Formula	Space group	System	Theory	Remark	Result
IrCoSi4	No. 123	-	LAK	-	electronic density of states near the Fermi level (within about 0.4 eV) 0.275 states/eV per atom
Mo7W5	No. 10	substitutional Pb impurity at the Mo site (site 4 of 4), 1 in every 14 substituted	vdW-DF3-opt2	-	electronic density of states near the Fermi level (within about 0.4 eV) 0.590 states/eV per atom
ordered Ta0.5Nb0.5C	No. 129	substitutional Hf impurity at the Nb site, 1 in every 8 substituted	GGA-PBEsol	-	electronic density of states near the Fermi level (within about 0.4 eV) 0.328 states/eV per atom
LaY4Se5	R-3m	-	HSE	-	electronic density of states near the Fermi level (within about 0.4 eV) 0.432 states/eV per atom
AgAl7	P4/mmm	neutral Al vacancy (site 4 of 4), 32-atom cell	HSE	-	electronic density of states near the Fermi level (within about 0.4 eV) 0.331 states/eV per atom
NiLaCa2Ba	No. 123	neutral Ni-site vacancy, supercell size: 30 atoms	r²SCAN	-	electronic density of states near the Fermi level (within about 0.4 eV) 0.940 states/eV per atom
Al3La4O10	No. 139	-	r²SCAN	-	electronic density of states near the Fermi level (within about 0.4 eV) 0.153 states/eV per atom
CaFe2Si2	I4/mmm	neutral Si vacancy, 25-atom cell	HSEsol	-	electronic density of states near the Fermi level (within about 0.4 eV) 0.368 states/eV per atom; spin polarization near E_F -4.00 %; total magnetization of the cell 25.33 μ_B; largest atomic spin magnetic moment 2.922 μ_B
Ga6Pu	No. 125	substitutional Al impurity at the Ga site (5-fold site), 1 in every 24 substituted	GGA-PBEsol	not the ground state	electronic density of states near the Fermi level (within about 0.4 eV) 1.171 states/eV per atom; spin polarization near E_F 74.32 %; total magnetization of the cell 21.89 μ_B; largest atomic spin magnetic moment 5.015 μ_B
Al4NiIrRu2	No. 166	neutral Ir-on-Al antisite defect (8-fold site), supercell size: 32 atoms	mTASK	-	electronic density of states near the Fermi level (within about 0.4 eV) 0.283 states/eV per atom
Nb2Mn3Pt	R-3m	Pd substituting for Pt, 1 in 4	HSEsol	-	electronic density of states near the Fermi level (within about 0.4 eV) 0.551 states/eV per atom
Co2HfSi2	I4/mmm	Zr substituting for Hf, 1 in 5	optPBE-vdW	-	electronic density of states near the Fermi level (within about 0.4 eV) 0.559 states/eV per atom
Ti8CN4	No. 115	-	HSE	-	electronic density of states near the Fermi level (within about 0.4 eV) 0.382 states/eV per atom
Ni2YGeP	No. 107	neutral Y-on-Ni antisite defect, supercell size: 25 atoms	DFT-LDA	-	electronic density of states near the Fermi level (within about 0.4 eV) 0.407 states/eV per atom
LaGe5	Immm	-	GGA-PBEsol	-	electronic density of states near the Fermi level (within about 0.4 eV) 0.420 states/eV per atom
NiAs-type PtSn	P63/mmc	W substituting for Pt, 1 in 16	DFT-LDA	-	electronic density of states near the Fermi level (within about 0.4 eV) 0.421 states/eV per atom